r²SCAN predicts that FePdSi(111) (space group Pnma) has a γ_surf of 1.6 J/m².
r²SCAN+rVV10 predicts that GeSb2Zn(001) (space group P2_1/c) has a γ_surf of 0.5 J/m².
r²SCAN predicts that AlCo3NiSi3(1-10) (space group P1) (spin-paired calculation) has a γ_surf of 2.2 J/m².
r²SCAN predicts that Bi2SeY2Zr(10-14) (space group P6_3/mmc) has a γ_surf of 0.9 J/m².
r²SCAN predicts that NiPd3Si4(011) (space group P2_1/m) (spin-paired calculation) has a γ_surf of 1.4 J/m².
r²SCAN+rVV10 gives the (101) surface of Hg3ZnTe4 (space group I-42m) a γ_surf of 0.4 J/m².
r²SCAN predicts that Co2Ga5Mn(01-12) (space group R-3m) has a γ_surf of 1.2 J/m².
r²SCAN gives GaK2O4Tl(211) (space group I-4) a γ_surf of 0.9 J/m².
r²SCAN gives AlMn3NaO8(100) (space group P-1) a γ_surf of 0.9 J/m².
r²SCAN predicts that β-Ca2O4Si(010) has a γ_surf of 1.0 J/m².
r²SCAN predicts that Ba3OSi(121) (space group Pnma) (remark: perhaps lowered by a distortion) has a γ_surf of 0.5 J/m².
r²SCAN gives Ir3Pt3Zr2(20-21) (space group P6_3/mmc) a γ_surf of 2.5 J/m².
r²SCAN predicts that AlIrMn6(001) (space group Amm2) has a γ_surf of 1.7 J/m².
r²SCAN+rVV10 predicts that HgSe4Zn3(001) (space group I-42m) has a γ_surf of 0.5 J/m².
r²SCAN+D4 gives S(52-70) (space group R-3) a γ_surf of 0.2 J/m².
r²SCAN+rVV10 predicts that S3Sc2(001) (space group C2/m) has a γ_surf of 0.9 J/m².
r²SCAN gives E-phase NiSiTi(210) (spin-paired calculation) a γ_surf of 2.2 J/m².
r²SCAN+rVV10 gives Ni4Pd(110) (space group Immm) a γ_surf of 2.1 J/m².
r²SCAN gives CoMgNi(101) (space group Imma) a γ_surf of 1.8 J/m².
r²SCAN predicts that Cr8LaSi8Th3(103) (space group P4/mmm) has a γ_surf of 1.8 J/m².
r²SCAN+rVV10 gives As2Cd2Pb(0001) (space group P-3m1) a γ_surf of 0.6 J/m².
r²SCAN gives Co2NiSi3V3(140) (space group Amm2) a γ_surf of 2.5 J/m².
r²SCAN gives Al4Fe3Si(101) (space group C2/c) a γ_surf of 0.9 J/m².
r²SCAN predicts that Pd5Sc4Sr(001) (space group P4/mmm) has a γ_surf of 0.7 J/m².